Simulation summary

formula & system & theory & remark & minimum segregation energy over all sites, relative to an interstitial site in bulk Cu (negative if bound) [eV] \\
\hline
N impurity at the coincidence interface of (111)-oriented Cu and (110)-oriented Mo & solute coverage 1 atom per 1.11 nm², 10:8 coincidence cell, 5.3° rotation, Mo strained 0.3% and -1.7% & DFT (PBEsol) & not checked against measurements; an idealized interface, with no sites tried inside the Mo & -2.38 \\
H at the Σ19 (331)[1-10] symmetric tilt grain boundary in fcc Cu & one solute atom per 1.11 nm² & RPBE & the same calculation in r2SCAN missed its lab check & -0.20 \\